First-principles data

Q: What does HSE06 hybrid DFT give for orthorhombic In2Al2SbAs3 (space group Cmmm)?
A: The average DOS within approximately ±0.2 eV of the Fermi level is 0.360 states/eV per atom.